VAu8 [I4/mmm] by PBEsol (remark: not the ground state) -> volume 16.8 Å³/atom
(010) Cd5S2SeTe2 surface [Cm], t_film = 4.3 Å by HSE06 -> ionization potential 6.20 eV
In3Te [Pnma] by r2SCAN (remark: doubtful) -> density of states within about 0.4 eV of the Fermi level 0.371 states/eV per atom
Cs4K4TeSe3 [I4mm] by r2SCAN -> transverse speed of sound in a polycrystal 1.328 km/s, elastic Debye temperature 127.3 K
TiNbMo2Al12 [I4/mmm], neutral N interstitial, 32-atom cell, from the pure elements by HSE06 (remark: doubtful: it includes the strain energy of another functional's geometry) -> formation energy 0.20 eV
Sc2TiInO [P4/mmm] by HSE06 -> density of states within about 0.4 eV of the Fermi level 0.494 states/eV per atom, spin polarisation near the Fermi level 0.84 %, largest spin moment on one atom 0.898 μB
BeZn3SeTe3 [Cm] by r²SCAN+D4 -> calculated smallest direct gap 1.525 eV
LaSc2Zn [P4/mmm], Va_La⁰, 32 atoms per supercell by vdW-DF2 -> density of states within about 0.4 eV of the Fermi level 1.412 states/eV per atom
Rb2CdSn [Cmcm] by PET-OMAD-S (machine-learned potential) -> bulk modulus 13 GPa
HfPt3S3Se5 [Cm], Va_Pt⁰ (site 2 of 3), 24-atom supercell, referenced to the pure elements by PET-OMat-S (machine-learned potential) (remark: doubtful: it includes the strain energy of another functional's geometry) -> formation energy 3.09 eV
(11-20) Ni2AgIn2 surface [P3m1], t_film = 4.3 Å by PBEsol (remark: doubtful) -> density of states within about 0.2 eV of the Fermi level 0.717 states/eV per atom
Ir6Al2B [Fm-3m] by PBEsol -> volume 13.4 Å³/atom
Ba3ScPb2O9 [P-3m1], Cd substituting for Pb, 1 in 4 by r2SCAN (remark: doubtful) -> mean distance from the doped site to its 6 nearest neighbours 2.129 Å
Mo3Re2S7Te3 [Cm], Va_S⁰ (site 4 of 7), 30 atoms per supercell by r²SCAN+rVV10 -> mean outward shift of the defect site's first shell of neighbours 0.314 Å, largest shift of a host atom 1.986 Å
V2MoSe6 [P-1] by r²SCAN+D3(BJ) -> lattice constant a 3.313 Å, lattice constant b 7.417 Å, lattice constant c 8.111 Å
(001) Au2Cu surface [I4/mmm], t_film = 17.2 Å by PBEsol -> surface energy 0.99 J/m2
β-Ti3Au [Pm-3n], W_Au, x_W = 12.5% by optPBE-vdW -> density of states within about 0.4 eV of the Fermi level 1.290 states/eV per atom
Hf2Zr2NbN5 [Imm2] by r2SCAN -> lowest optical phonon at the zone centre (negative if imaginary) 110.6 cm⁻¹
(100) Fe2Pd8Au surface [C2/m], t_film = 13.2 Å by r2SCAN -> density of states within about 0.2 eV of the Fermi level 0.576 states/eV per atom, largest spin moment on one atom 3.638 μB
TiVO4 [Pmma], (100) surface, 5.7 Å film by HSE06 -> magnetic moment 0.17 μB/atom
(100) Ta4Nb4Mo surface [I4/mmm], t_film = 9.8 Å by r2SCAN -> density of states within about 0.2 eV of the Fermi level 0.919 states/eV per atom
Ni6SiSb [P4/mmm], Cu_Si, 1 out of 4 by r²SCAN+SOC -> substitution energy 1.72 eV
Zr3Ti3GaBiSb [P-6] by TM -> reflectance at 589 nm 45.53 %, refractive index at 589 nm 2.895, extinction coefficient at 589 nm 2.467, refractive index at 193 nm 1.842, extinction coefficient at 193 nm 2.675
(100) Zr3TiN4 surface [I4/mmm], t_film = 4.5 Å by optB88-vdW (remark: doubtful: it includes the strain energy of another functional's geometry) -> surface energy 1.70 J/m2
Sc2Ge [P4/nmm] by LDA -> density of states within about 0.2 eV of the Fermi level 0.860 states/eV per atom
Sn4SSe7 [Cm] by HSE03 (remark: doubtful) -> electron effective mass 0.33 m_e
Ni3ZnC [Pm-3m], Ge_C, 1 out of 8 by vdW-DF3-opt2 (remark: doubtful: it includes the strain energy of another functional's geometry) -> substitution energy 1.16 eV
Ba2Pt6GaGe [R-3m], Pt_i⁰, 30-atom supercell, referenced to the pure elements by r2SCAN -> formation energy 1.32 eV
Pt2Pd2Ni5 [C2/m] by HSE06 -> magnetic moment 0.68 μB/atom
Ga2GeO [Fdd2] by r2SCAN -> lattice constant c 10.61 Å, density 5.558 g/cm³, mean distance to the nearest neighbour 2.161 Å, mean distance from Ge to its 4 nearest neighbours 2.405 Å
Bi2Sb4SeTe8 [C2/m], sheet, 2 layers by LDA -> calculated band gap 0.42 eV
zinc monosulfide (ZnS) [P3m1], Bi_S (site 7 of 8), 1 out of 24 by PBEsol+D3(BJ) (remark: doubtful: the moment doesn't fit the electron count, so bands are partly filled on this k-mesh) -> net spin moment of the cell 0.750 μB, largest spin moment on one atom 0.343 μB